Simulation summary

| Compound | Case | Theory | Remark | Result |
|---|---|---|---|---|
| reaction Ru(PhEt)(chd)* → Ru(cyclo[C(CHCH3)CHCHCHCHCH])(chd)* + H* on Ru(0001) precovered with 7.5 O per nm² | 1.59 nm² cell, PhEt: ethylbenzene, chd: 1,3-cyclohexadiene | optB88-vdW//rev-vdW-DF2 | the same calculation in rev-vdW-DF2 missed its lab check on clean surfaces' barriers | activation barrier from the adsorbed reactant 0.45 eV; energy of the transition state less that on the clean surface, both relative to the gas 0.43 eV |
| MoH(CO)₂* dissociation to Mo(CO)₂* + H* at the (110) surface of molybdenum | - | optB88-vdW//rev-vdW-DF2 | the same calculation in rev-vdW-DF2 missed its lab check | activation barrier from the adsorbed reactant 0.22 eV |